Computed values

DFT-r2SCAN predicts that YNi2As2 [P4/nmm, #129] (remark: metallic, and in good metals electrons carry most of the heat) has a Pugh's ratio B/G of 2.74, a longitudinal sound velocity of 5.17 km/s, a transverse elastic wave velocity vt of 2.56 km/s, an average sound velocity of 2.88 km/s, a Debye temperature of 341 K and a minimum phonon thermal conductivity of 0.91 W m-1 K-1. DFT-r2SCAN gives Zr2NiGeSi [C2/m, #12] (remark: metallic, and in good metals electrons carry most of the heat) a Pugh's ratio B/G of 2.08, a longitudinal sound velocity of 6.10 km/s, a transverse elastic wave velocity vt of 3.30 km/s, an average sound velocity of 3.68 km/s, a Debye temperature of 432 K and a minimum phonon thermal conductivity of 1.1 W m-1 K-1. DFT-r2SCAN predicts that CoGaV3Se8 [R3m, #160] has a Pugh's ratio B/G of 1.60, a longitudinal sound velocity of 4.43 km/s, a transverse elastic wave velocity vt of 2.59 km/s, an average sound velocity of 2.87 km/s, a Debye temperature of 312 K and a minimum phonon thermal conductivity of 0.71 W m-1 K-1. DFT-r2SCAN gives Co2Ni5Pt5 [C2/m, #12] (remark: metallic, and in good metals electrons carry most of the heat) a Pugh's ratio B/G of 2.46, a longitudinal sound velocity of 4.88 km/s, a transverse elastic wave velocity vt of 2.50 km/s, an average sound velocity of 2.80 km/s, a Debye temperature of 357 K and a minimum phonon thermal conductivity of 1.0 W m-1 K-1. DFT-r2SCAN predicts that HfNb4Mo5 [P4/mmm, #123] (remark: metallic, and in good metals electrons carry most of the heat) has a Pugh's ratio B/G of 3.41, a longitudinal sound velocity of 5.36 km/s, a transverse elastic wave velocity vt of 2.46 km/s, an average sound velocity of 2.78 km/s, a Debye temperature of 322 K and a minimum phonon thermal conductivity of 0.87 W m-1 K-1. DFT-r2SCAN gives CrCoRh2 [I4/mmm, #139] (remark: metallic, and in good metals electrons carry most of the heat) a Pugh's ratio B/G of 1.72, a longitudinal sound velocity of 5.86 km/s, a transverse elastic wave velocity vt of 3.35 km/s, an average sound velocity of 3.72 km/s, a Debye temperature of 470 K and a minimum phonon thermal conductivity of 1.3 W m-1 K-1. DFT-r2SCAN predicts that Ti3Rh4Cu [P4/mmm, #123] (remark: metallic, and in good metals electrons carry most of the heat) has a Pugh's ratio B/G of 4.56, a longitudinal sound velocity of 5.44 km/s, a transverse elastic wave velocity vt of 2.24 km/s, an average sound velocity of 2.54 km/s, a Debye temperature of 312 K and a minimum phonon thermal conductivity of 0.94 W m-1 K-1. DFT-r2SCAN gives Y2Ru3Al [R-3m, #166] (remark: metallic, and in good metals electrons carry most of the heat) a Pugh's ratio B/G of 3.28, a longitudinal sound velocity of 5.06 km/s, a transverse elastic wave velocity vt of 2.35 km/s, an average sound velocity of 2.65 km/s, a Debye temperature of 301 K and a minimum phonon thermal conductivity of 0.79 W m-1 K-1.